Simulation summary

hexagonal HfMoN2 (P-6m2, No. 187), (11-20) facet, 9.1 Å thick layer
functional: PBEsol
work function φ: 2.98 eV

orthorhombic CoAgSn2 (Pmn21, No. 31), (100) facet, 5.8 Å thick layer
functional: r²SCAN
work function φ: 4.21 eV